Simulation summary

Task: estimate the GLLB-SC result for hydrogen chloride (I4mm) (P = 3 GPa).
Answer: electron band mass 0.65 m_e

Q: What does DFT-PBE give for K2LiSb (Cmcm)?
A: The electron band mass is 0.16 m_e.

Q: What does DFT-PBEsol give for Ba2ZrPbO6 (P4/mmm)?
A: The electron band mass is 0.29 m_e.

Q: What does DFT-PBE give for Al3As2P (P3m1)?
A: The electron band mass is 0.33 m_e.

Q: What does WC give for Mg2HgSeTe2 (I-4m2)?
A: The electron band mass is 0.09 m_e.

Task: estimate the RPBE result for Pb2In2O5 (Ima2).
Answer: electron band mass 0.43 m_e

Q: What does DFT-PBE give for wurtzite boron phosphide (biaxial ε∥ = +0.5%, (0001) plane) (remark: doubtful)?
A: The electron band mass is 0.36 m_e.
In experiments on unstrained BP (zincblende, F-43m), the electron mass is 0.67 m_e (300 K).

Q: What does DFT-PBEsol give for ZrSiC2 (P6_3mc) (biaxial ε∥ = -1%, (10-10) plane) (remark: doubtful: the k-points may have missed a band edge, or a crossing of bands)?
A: The electron band mass is 0.22 m_e.